DFT results

Within HSE06 hybrid DFT, the Cl_C-H_i associate in 4H-SiC (space group P6_3mc) (k configuration on the C sublattice, M(q = +2) = 0 μ_B, M(q = +1) = 1 μ_B) is found to have a mass-weighted atomic displacement between the relaxed +2 and +1 charge states of 1.56 amu^½ Å and a peak atomic displacement for the +2/+1 charge-state pair of 0.27 angstrom.